Task: estimate the LAK on r²SCAN geometries result for an O atom (bonded to 2 Ga and 1 Zn; 2.93 Å from the defect) at an O vacancy holding one H (charge +1; as H on metal; the missing O was bonded to 2 In and 1 Ga; nearest metals Ga at 1.8 Å, In at 2.3 Å, In at 2.7 Å, Zn at 3.2 Å and In at 3.5 Å) in amorphous InGaZnO4 with a low mass density of 4.75 g cm⁻³ (remark: such values missed their lab check; a learned potential made the glass; the sign means little, as η is near 1).
Answer: quadrupole coupling C_Q of ¹⁷O -5.05 MHz

Task: estimate the LAK on r²SCAN geometries result for an O atom (bonded to 4 In; 2.85 Å from the defect) at an O vacancy holding one H (charge +1; as H on metal; the missing O was bonded to 2 In, 1 Ga and 1 Zn; nearest metals Zn at 2.0 Å, In at 2.1 Å, Ga at 2.3 Å, In at 2.5 Å and Zn at 3.2 Å) in a-InGaZnO (In:Ga:Zn = 3:1:2) (remark: such values missed their lab check; a learned potential made the glass; the sign means little, as η is near 1).
Answer: quadrupole coupling C_Q of ¹⁷O 2.51 MHz

Task: estimate the LAK on r²SCAN geometries result for an O atom (bonded to 1 In, 1 Ga and 1 Zn; 2.90 Å from the defect) at an O vacancy holding one H (charge -1; as H on metal; the missing O was bonded to 1 In and 2 Ga; nearest metals Ga at 1.8 Å, Ga at 1.8 Å, In at 2.1 Å, Ga at 3.6 Å and Ga at 3.6 Å) in a-InGaZnO (In:Ga:Zn = 2:3:1) (remark: such values missed their lab check; a learned potential made the glass; it may ionize in a larger cell; metals trap two of the electrons, and in HSE06 such forms are almost never as stable as charge +1).
Answer: quadrupole coupling C_Q of ¹⁷O 3.53 MHz

Task: estimate the HSE06 on r²SCAN geometries result for an O atom (bonded to 1 In, 1 Ga and 1 Zn at 1.86 to 2.14 Å) in amorphous In-Ga-Zn oxide (In:Ga:Zn = 1:3:2) (defect-free, quenched sample 5) (remark: such values missed their lab check; a learned potential made the glass).
Answer: quadrupole coupling C_Q of ¹⁷O 5.61 MHz

Q: What does r²SCAN give for an O atom (bonded to 1 In and 2 Ga; 2.76 Å from the defect) at an O vacancy holding one H (charge -1; as H on metal; the missing O was bonded to 3 In; nearest metals In at 1.6 Å, In at 2.1 Å, Ga at 3.1 Å, In at 3.5 Å and In at 3.6 Å) in amorphous In-Ga oxide (In:Ga = 1:1) (remark: such values missed their lab check; a learned potential made the glass; it may ionize in a larger cell; metals trap two of the electrons, and in HSE06 such forms are almost never as stable as charge +1)?
A: The quadrupole coupling C_Q of ¹⁷O is 6.14 MHz and the field-gradient asymmetry η is 0.20.

Task: estimate the r²SCAN result for an O atom (bonded to 1 In and 2 Zn at 1.92 to 2.11 Å) in amorphous oxide of In and Zn in the atomic ratio 1:5 (defect-free, melt-quenched sample 1) (remark: such values missed their lab check; a learned potential made the glass).
Answer: quadrupole coupling C_Q of ¹⁷O 3.89 MHz and field-gradient asymmetry η 0.48

Q: What does HSE06 on r²SCAN geometries give for an O atom (bonded to 3 Zn; 3.53 Å from the defect) at an O vacancy (charge 0; the missing O was bonded to 3 In and 1 Zn; nearest metals In at 1.2 Å, Zn at 2.1 Å, In at 2.3 Å, In at 3.1 Å and In at 3.2 Å) in amorphous oxide of In and Zn in the atomic ratio 1:2 (remark: such values missed their lab check; a learned potential made the glass; the structure isn't a minimum in HSE06)?
A: The quadrupole coupling C_Q of ¹⁷O is 5.13 MHz.

Q: What does r²SCAN give for an O atom (bonded to 2 In and 1 Ga at 1.83 to 2.13 Å) in a-InGaZnO (In:Ga:Zn = 1:4:1) (defect-free, melt-quenched sample 2) (remark: such values missed their lab check; a learned potential made the glass; the sign means little, as η is near 1)?
A: The quadrupole coupling C_Q of ¹⁷O is -4.19 MHz and the field-gradient asymmetry η is 0.98.

Task: estimate the LAK on r²SCAN geometries result for an O atom (bonded to 3 Ga at 1.88 to 2.05 Å) in amorphous oxide of In and Ga in the atomic ratio 1:5 (defect-free, melt-quenched sample 1) (remark: such values missed their lab check; a learned potential made the glass).
Answer: quadrupole coupling C_Q of ¹⁷O 2.89 MHz

Task: estimate the LAK on r²SCAN geometries result for an O atom (bonded to 3 In and 1 Zn; 2.76 Å from the defect) at interstitial H (charge +1; as a hydroxyl; nearest metals Zn at 2.4 Å, In at 2.7 Å, In at 2.9 Å, In at 2.9 Å and In at 2.9 Å) in a-InGaZnO (In:Ga:Zn = 5:1:3) (remark: such values missed their lab check; a learned potential made the glass; includes a lasting rearrangement of the glass).
Answer: quadrupole coupling C_Q of ¹⁷O 2.96 MHz

Task: estimate the HSE06 on r²SCAN geometries result for an O atom (bonded to 1 In, 1 Ga and 1 Zn at 1.84 to 2.16 Å) in a-InGaZnO (In:Ga:Zn = 4:2:3) (defect-free, melt-quenched sample 3) (remark: such values missed their lab check; a learned potential made the glass).
Answer: quadrupole coupling C_Q of ¹⁷O 5.19 MHz

Q: What does r²SCAN give for an O atom (bonded to 2 In, 1 Ga and 1 Zn; 3.54 Å from the defect) at an O vacancy holding one H (charge -1; as H on metal; the missing O was bonded to 1 In and 3 Zn; nearest metals Ga at 1.5 Å, In at 1.8 Å, Zn at 2.5 Å, Zn at 2.6 Å and Zn at 3.3 Å) in a-InGaZnO (In:Ga:Zn = 1:1:4) (remark: such values missed their lab check; a learned potential made the glass; metals trap two of the electrons, and in HSE06 such forms are almost never as stable as charge +1)?
A: The quadrupole coupling C_Q of ¹⁷O is 2.70 MHz and the field-gradient asymmetry η is 0.71.

Q: What does r²SCAN give for an O atom (bonded to 2 In, 1 Ga and 1 Zn; 3.56 Å from the defect) at interstitial H (charge -1; as a hydroxyl; nearest metals Ga at 2.3 Å, Zn at 2.5 Å, Ga at 2.6 Å, In at 2.8 Å and In at 2.8 Å) in a-InGaZnO (In:Ga:Zn = 3:2:1) (remark: such values missed their lab check; a learned potential made the glass; metals trap two of the electrons, and in HSE06 such forms are almost never as stable as charge +1; includes a lasting rearrangement of the glass)?
A: The quadrupole coupling C_Q of ¹⁷O is -1.62 MHz and the field-gradient asymmetry η is 0.77.

Task: estimate the r²SCAN result for an O atom (bonded to 1 In, 1 Ga and 1 Zn; 1.54 Å from the defect) at interstitial H (charge +1; as a hydroxyl; nearest metals Zn at 2.2 Å, Zn at 2.4 Å, Zn at 2.4 Å, Ga at 2.6 Å and Zn at 2.8 Å) in a-InGaZnO (In:Ga:Zn = 1:3:6) (remark: such values missed their lab check; a learned potential made the glass; includes a lasting rearrangement of the glass).
Answer: quadrupole coupling C_Q of ¹⁷O -3.54 MHz and field-gradient asymmetry η 0.89

Q: What does LAK on r²SCAN geometries give for an O atom (bonded to 1 In, 1 Ga and 1 Zn; to 2 In, 1 Ga and 1 Zn without the defect; 2.62 Å from the defect) at interstitial H (charge -1; as H on metal; nearest metals Zn at 1.8 Å, In at 1.8 Å, In at 2.8 Å, Ga at 2.9 Å and In at 3.0 Å) in a-InGaZnO (In:Ga:Zn = 4:1:1) (remark: such values missed their lab check; a learned potential made the glass; usually not the lowest form at this charge)?
A: The quadrupole coupling C_Q of ¹⁷O is -3.16 MHz.

Q: What does r²SCAN with semicore states give for an O atom (bonded to 1 In, 1 Ga and 1 Zn at 1.84 to 2.06 Å) in a-InGaZnO (In:Ga:Zn = 2:2:1) (defect-free, melt-quenched sample 6) (remark: such values missed their lab check; a learned potential made the glass)?
A: The quadrupole coupling C_Q of ¹⁷O is 4.77 MHz.

Task: estimate the r²SCAN result for an O atom (bonded to 2 In and 1 Zn; 2.61 Å from the defect) at an O vacancy holding one H (charge -1; as H on metal; the missing O was bonded to 3 In and 1 Zn; nearest metals Zn at 1.8 Å, In at 1.8 Å, In at 2.2 Å, Zn at 2.9 Å and In at 3.2 Å) in amorphous oxide of In and Zn in the atomic ratio 2:1 (remark: such values missed their lab check; a learned potential made the glass; it may ionize in a larger cell; metals trap two of the electrons, and in HSE06 such forms are almost never as stable as charge +1).
Answer: quadrupole coupling C_Q of ¹⁷O 3.72 MHz and field-gradient asymmetry η 0.19

Task: estimate the LAK on r²SCAN geometries result for an O atom (bonded to 3 In and 1 Zn; 3.14 Å from the defect) at an O vacancy (charge +2; the missing O was bonded to 4 In and 1 Zn; nearest metals Zn at 2.2 Å, In at 2.5 Å, In at 2.6 Å, In at 2.7 Å and In at 2.8 Å) in amorphous oxide of In and Zn in the atomic ratio 5:1 (remark: such values missed their lab check; a learned potential made the glass).
Answer: quadrupole coupling C_Q of ¹⁷O 2.77 MHz

Task: estimate the HSE06 on r²SCAN geometries result for an O atom (bonded to 2 In and 1 Ga; 3.17 Å from the defect) at an O vacancy holding one H (charge +1; as H on metal; the missing O was bonded to 1 In, 1 Ga and 2 Zn; nearest metals Zn at 1.9 Å, Zn at 1.9 Å, In at 2.3 Å, Ga at 2.9 Å and Ga at 3.6 Å) in a-InGaZnO (In:Ga:Zn = 1:1:2) (remark: such values missed their lab check; a learned potential made the glass).
Answer: quadrupole coupling C_Q of ¹⁷O 5.02 MHz

Q: What does HSE06 on r²SCAN geometries give for an O atom (bonded to 4 In; 3.19 Å from the defect) at interstitial H (charge -1; as a hydroxyl; nearest metals In at 2.4 Å, In at 2.5 Å, In at 2.6 Å, In at 2.7 Å and In at 2.9 Å) in a-InGaZnO (In:Ga:Zn = 10:1:1) (remark: such values missed their lab check; a learned potential made the glass; the structure isn't a minimum in HSE06; it may ionize in a larger cell; metals trap two of the electrons, and in HSE06 such forms are almost never as stable as charge +1; includes a lasting rearrangement of the glass)?
A: The quadrupole coupling C_Q of ¹⁷O is 3.59 MHz.

Q: What does LAK on r²SCAN geometries give for an O atom (bonded to 3 Ga; 3.80 Å from the defect) at an O vacancy (charge 0; the missing O was bonded to 3 Ga; nearest metals Ga at 1.5 Å, Ga at 1.6 Å, Ga at 2.2 Å, Ga at 3.4 Å and Ga at 3.5 Å) in amorphous form of Ga2O3 (remark: such values missed their lab check; a learned potential made the glass)?
A: The quadrupole coupling C_Q of ¹⁷O is 4.87 MHz.

Task: estimate the HSE06 on r²SCAN geometries result for an O atom (of a hydroxyl; neighbours Ga at 1.90 Å (which has 4 O), Zn at 2.06 Å (4 O), Zn at 2.24 Å (5 O); H at 1.008 Å; 1.01 Å from the defect) at interstitial H (charge -1; as a hydroxyl; nearest metals Zn at 2.3 Å, Ga at 2.5 Å, Ga at 2.5 Å, Zn at 2.6 Å and Zn at 2.8 Å) in a-InGaZnO (In:Ga:Zn = 2:1:2) (remark: such values missed their lab check; a learned potential made the glass; metals trap two of the electrons, and in HSE06 such forms are almost never as stable as charge +1; the sign means little, as η is near 1).
Answer: quadrupole coupling C_Q of ¹⁷O 4.10 MHz and field-gradient asymmetry η 0.88

Q: What does r²SCAN with semicore states give for an O atom (bonded to 2 Ga and 1 Zn at 1.81 to 1.99 Å) (the higher in coupling of 2 such) in amorphous oxide of Ga and Zn in the atomic ratio 1:2 (defect-free, melt-quenched sample 1) (remark: such values missed their lab check; a learned potential made the glass)?
A: The quadrupole coupling C_Q of ¹⁷O is 5.23 MHz.